First-principles data

CoCu3Al5 [I-4m2] was studied in PET-OMat-S (machine-learned potential), where its volume per atom equals 15.4 Å³/atom.
Within DFT-PBEsol, B27 titanium monosilicide(110) surface (4.7 Å thick film) is found to have a vacuum work function of 4.45 eV.
YBO2Se(100) surface [Cmc21] (11.2 Å thick film) was studied in DFT-PBEsol, where its ionization energy equals 5.18 eV.
Within optB88-vdW, substitutional Sc on the Nb site in Nb3Te [Pm-3n] (substituted fraction x = 1/24) is found to have an electronic DOS in a window of about ±0.4 eV centered on the Fermi energy of 0.544 states/eV per atom.